DFT results

r²SCAN gives an O atom (bonded to 2 Ga and 1 Zn; 3.94 Å from the defect) at an O vacancy holding one H (charge +1; as H on metal; the missing O was bonded to 2 In and 1 Ga; nearest metals Ga at 1.8 Å, In at 2.2 Å, In at 3.0 Å, Ga at 3.7 Å and Ga at 3.7 Å) in amorphous InGaZnO4 (remark: such values missed their lab check; a learned potential made the glass) a C_Q(¹⁷O) of 5.49 MHz and an EFG tensor asymmetry of 0.75.
HSE06 on r2SCAN geometries predicts that an O atom (bonded to 2 In and 2 Ga; to 1 In and 2 Ga without the defect; 2.84 Å from the defect) at an O vacancy (charge 0; the missing O was bonded to 3 In and 1 Ga; nearest metals Ga at 1.5 Å, In at 1.8 Å, In at 2.4 Å, In at 3.3 Å and Ga at 3.3 Å) in amorphous In-Ga-O with In:Ga = 3:1 (remark: such values missed their lab check; a learned potential made the glass) has a C_Q(¹⁷O) of 3.67 MHz.